Crystal & Symmetry & Case & Method & Average Be–As bond length (3 bonds of the defect Be, 64-site supercell, single k-point) [angstrom] & net integrated spin magnetization [μ_B] \\
\hline
zinc-blende gallium arsenide & F4̄3m & substitutional Be on the Ga site neighboring substitutional Se on the As site (Be_Ga–Se_As), charge 0, C3v symmetry & DFT (r2SCAN) & 2.283 & 0 \\